Simulation summary

chalcopyrite-type CuPN2, Au atom occupying a P lattice site (Au(P)), on 1 of 8 sublattice sites / DFT-r2SCAN (remark: doubtful) / substitution energy E_sub 6.6 eV
delafossite CuYO2 (space group R-3m), Ta atom occupying an Y lattice site (Ta(Y)), on 1 of 7 sublattice sites / TM (remark: doubtful: it includes the strain energy of another functional's geometry) / substitution energy E_sub 4.9 eV